First-principles data

We ran LDA on tetragonal Mg₂SnS₄ (I4̄2m, tetragonal) and found that its average volume per atom is 23.8 Å³/atom. We ran SOGGA on orthorhombic SrLi₂Cu (Cmcm, orthorhombic) and found that its average volume per atom is 23.4 Å³/atom.